Within scalar-relativistic r²SCAN, the He + Be system (two neutral atoms in free space) (lowest-energy state found, with respect to the isolated atoms) (remark: not checked against measurements) is found to have an E_int at R = 1.2 Å of 2.608 eV, an E_int at R = 1.3 Å of 2.112 eV, an E_int at R = 1.4 Å of 1.748 eV, an E_int at R = 1.5 Å of 1.460 eV, an E_int at R = 1.6 Å of 1.222 eV and an E_int at R = 1.8 Å of 0.841 eV.
Within HSE06 ΔSCF on r²SCAN+rVV10 geometries, an O atom (in CH2O2; bonded to H and C; donating an H bond to O) of reacted HCOOH (turned into C2H5O2 (with CH3 from the slab, on Si)) on trimethylsilylated α-cristobalite SiO₂(101) (2.4 OSiMe3/nm², 2.4 OH/nm²) (surface coverage 0.61 nm⁻²) (remark: not checked against measurements; one of several forms of this termination; other products may be lower) is found to have a BE(O 1s) − BE(O 1s of O bonded to H and C in gaseous HCOOH) of -3.10 eV.
gaseous IrH(acac)(OH) (acac: acetylacetonate) was studied in r²SCAN-D4//ωB97X-D3(BJ), where its singlet–triplet gap (E_T − E_S) equals 10.6 kJ mol⁻¹.
β-Si₃N₄(0001) (6.0 NH₂ nm⁻², 6.0 NH nm⁻²) covered with 2.7 nm⁻² of adsorbed HF (A = 1.50 nm² per surface cell) was studied in r²SCAN+rVV10, where its mean net atomic charge (Bader) of added F with 1 Si neighbors equals -0.89 e and its mean F-Si bond length for added F bonded to 1 Si equals 1.611 Å.